crystal & space group & case & functional & remark & WF [eV] & measured \\
\hline
TiSSe & P3m1, No. 156 & sheet, 3 layers & PBE+D3(BJ) & doubtful & 5.52 & - \\
fcc gold & - & (111) facet, 16.8 Å film & DFT (PBE) & - & 5.10 & work function 5.3 eV (single crystal, (111) face) \\